Calculated properties

HSE06 + spin-orbit coupling run on InP/MgS on In0.75Ga0.25P(110) finished: hole barrier from the first layer into the second layer = 2.09 eV, theoretical band gap of the first layer = 1.43 eV, theoretical band gap of the second layer = 4.26 eV
HSE06 + spin-orbit coupling run on InAlN (12.5% In)/AlGaN (75% Al) heterojunction, strained to Al0.3125Ga0.6875N (0001) (remark: this method failed a lab check: barrier for holes) finished: hole barrier from the first layer into the second layer = 0.0109 eV
HSE06 + spin-orbit coupling run on AlGaN (18.75% Al)/InAlN (6.25% In) heterojunction, strained to In0.125Al0.875N (0001) (remark: this method failed a lab check: barrier for holes) finished: hole barrier from the first layer into the second layer = 0.501 eV
a dielectric-dependent hybrid + spin-orbit coupling run on β-(Al0.125Ga0.875)2O3/β-(In0.125Ga0.875)2O3 heterojunction, strained to β-Ga2O3 (−201) (remark: this method failed a lab check: barrier for holes) finished: hole barrier from the first layer into the second layer = -0.167 eV
HSE06 + spin-orbit coupling run on AlGaN (56.25% Al)/GaN heterojunction, strained to GaN (0001) (remark: this method failed a lab check: barrier for holes) finished: hole barrier from the first layer into the second layer = -0.347 eV
HSE06 + spin-orbit coupling run on AlGaN (18.75% Al)/InAlN (37.5% In) heterojunction, strained to In0.1875Ga0.8125N (0001) (remark: this method failed a lab check: barrier for holes) finished: hole barrier from the first layer into the second layer = 0.0218 eV
a dielectric-dependent hybrid + spin-orbit coupling run on β-(In0.125Ga0.875)2O3/β-Al0.25In0.25Ga1.5O3 heterojunction, strained to β-(In0.125Ga0.875)2O3 (001) (remark: this method failed a lab check: barrier for holes) finished: hole barrier from the first layer into the second layer = -0.0369 eV
HSE06 + spin-orbit coupling run on AlGaN (43.75% Al)/AlN heterojunction, strained to GaN (0001) (remark: this method failed a lab check: barrier for holes) finished: hole barrier from the first layer into the second layer = 0.214 eV
a dielectric-dependent hybrid + spin-orbit coupling run on SrZrO3/Sr0.5Pb0.5ZrO3 heterojunction, strained to NdScO3 (001) finished: hole barrier from the first layer into the second layer = -1.41 eV, theoretical band gap of the first layer = 5.88 eV, theoretical band gap of the second layer = 4.09 eV
a dielectric-dependent hybrid + spin-orbit coupling run on NaTaO3/LaAlO3 heterojunction, strained to Sr0.5Pb0.5GeO3 (001) finished: hole barrier from the first layer into the second layer = -0.319 eV, theoretical band gap of the first layer = 4.49 eV, theoretical band gap of the second layer = 5.58 eV
a dielectric-dependent hybrid + spin-orbit coupling run on Ca0.5Pb0.5HfO3/La0.5Bi0.5Lu0.5Y0.5O3 heterojunction, strained to BaSnO3 (001) finished: hole barrier from the first layer into the second layer = 0.00453 eV, theoretical band gap of the first layer = 4.43 eV, theoretical band gap of the second layer = 3.98 eV
a dielectric-dependent hybrid + spin-orbit coupling run on PbHfO3/SrZrO3 heterojunction, strained to PbHfO3 (001) finished: hole barrier from the first layer into the second layer = 1.22 eV, theoretical band gap of the first layer = 3.48 eV, theoretical band gap of the second layer = 5.93 eV
HSE06 + spin-orbit coupling run on ZnSSe (87.5% Se)/GaAs heterojunction, strained to GaAs (110) finished: hole barrier from the first layer into the second layer = -0.988 eV, theoretical band gap of the first layer = 2.34 eV, theoretical band gap of the second layer = 1.30 eV
a dielectric-dependent hybrid + spin-orbit coupling run on YScO3/KTaO3 on KNbO3(001) finished: hole barrier from the first layer into the second layer = 0.0258 eV, theoretical band gap of the first layer = 6.51 eV, theoretical band gap of the second layer = 3.76 eV
a dielectric-dependent hybrid + spin-orbit coupling run on β-Al0.25In0.25Ga1.5O3/β-Ga2O3 heterojunction, strained to β-Ga2O3 (−201) (remark: this method failed a lab check: barrier for holes) finished: hole barrier from the first layer into the second layer = 0.0981 eV
HSE06 + spin-orbit coupling run on ZnO/Cd0.1875Zn0.8125O on In0.3125Ga0.6875N(10−10) (remark: this method failed a lab check: barrier for holes) finished: hole barrier from the first layer into the second layer = -0.0450 eV
a dielectric-dependent hybrid + spin-orbit coupling run on SrSn0.5Ti0.5O3/SrTiO3 on SrSn0.5Ti0.5O3(001) finished: hole barrier from the first layer into the second layer = -0.647 eV, theoretical band gap of the first layer = 5.25 eV, theoretical band gap of the second layer = 3.39 eV
a dielectric-dependent hybrid + spin-orbit coupling run on β-Al0.75In0.25GaO3/β-Al0.5In0.5GaO3 heterojunction, strained to β-AlIn0.5Ga0.5O3 (010) (remark: this method failed a lab check: barrier for holes) finished: hole barrier from the first layer into the second layer = -0.198 eV
a dielectric-dependent hybrid + spin-orbit coupling run on KNbO3/K0.5Na0.5Ta0.75Nb0.25O3 heterojunction, strained to K0.5Na0.5Ta0.75Nb0.25O3 (001) finished: hole barrier from the first layer into the second layer = 0.137 eV, theoretical band gap of the first layer = 2.96 eV, theoretical band gap of the second layer = 3.63 eV
HSE06 + spin-orbit coupling run on InAlN (12.5% In)/AlN heterojunction, strained to AlN (10−10) (remark: this method failed a lab check: barrier for holes) finished: hole barrier from the first layer into the second layer = 0.238 eV
a dielectric-dependent hybrid + spin-orbit coupling run on β-Al0.25Ga1.75O3/β-Al1.5In0.5O3 on β-Ga2O3(001) (remark: this method failed a lab check: barrier for holes) finished: hole barrier from the first layer into the second layer = 0.291 eV
a dielectric-dependent hybrid + spin-orbit coupling run on BaSnO3/LaScO3 heterojunction, strained to BaSnO3 (001) finished: hole barrier from the first layer into the second layer = -0.493 eV, theoretical band gap of the first layer = 3.03 eV, theoretical band gap of the second layer = 6.04 eV
HSE06 + spin-orbit coupling run on In0.1875Al0.6875Ga0.125N/InGaN (12.5% In) heterojunction, strained to GaN (10−10) (remark: this method failed a lab check: barrier for holes) finished: hole barrier from the first layer into the second layer = -0.487 eV
HSE06 + spin-orbit coupling run on Ge/GaAs0.75P0.125Sb0.125 heterojunction, strained to Ge (110) finished: hole barrier from the first layer into the second layer = 0.429 eV, theoretical band gap of the first layer = 0.716 eV, theoretical band gap of the second layer = 1.20 eV
HSE06 + spin-orbit coupling run on InGaN (18.75% In)/In0.125Al0.625Ga0.25N heterojunction, strained to GaN (10−10) (remark: this method failed a lab check: barrier for holes) finished: hole barrier from the first layer into the second layer = 0.481 eV
HSE06 + spin-orbit coupling run on Al0.4375Ga0.5625N/Al0.75Ga0.25N on AlN(0001) (remark: this method failed a lab check: barrier for holes) finished: hole barrier from the first layer into the second layer = 0.350 eV
a dielectric-dependent hybrid + spin-orbit coupling run on β-Al0.75In0.5Ga0.75O3/β-Al1.25In0.25Ga0.5O3 heterojunction, strained to β-Al1.25In0.25Ga0.5O3 (010) (remark: this method failed a lab check: barrier for holes) finished: hole barrier from the first layer into the second layer = 0.232 eV
a dielectric-dependent hybrid + spin-orbit coupling run on SrHf0.5Sn0.5O3/LaScO3 heterojunction, strained to LaScO3 (001) finished: hole barrier from the first layer into the second layer = -0.657 eV, theoretical band gap of the first layer = 6.80 eV, theoretical band gap of the second layer = 6.17 eV
a dielectric-dependent hybrid + spin-orbit coupling run on PbSnO3/SrSnO3 on Y0.5Bi0.5ScO3(001) finished: hole barrier from the first layer into the second layer = 1.16 eV, theoretical band gap of the first layer = 3.19 eV, theoretical band gap of the second layer = 4.55 eV
a dielectric-dependent hybrid + spin-orbit coupling run on β-(Al0.375Ga0.625)2O3/β-Al0.5In0.25Ga1.25O3 heterojunction, strained to β-(Al0.375Ga0.625)2O3 (−201) (remark: this method failed a lab check: barrier for holes) finished: hole barrier from the first layer into the second layer = -0.300 eV
a dielectric-dependent hybrid + spin-orbit coupling run on β-Ga2O3/β-Al1.5In0.5O3 on β-Ga2O3(010) (remark: this method failed a lab check: barrier for holes) finished: hole barrier from the first layer into the second layer = 0.225 eV
a dielectric-dependent hybrid + spin-orbit coupling run on La0.5Bi0.5Ga0.5Y0.5O3/SrHfO3 heterojunction, strained to KTaO3 (001) finished: hole barrier from the first layer into the second layer = 1.28 eV, theoretical band gap of the first layer = 3.93 eV, theoretical band gap of the second layer = 6.31 eV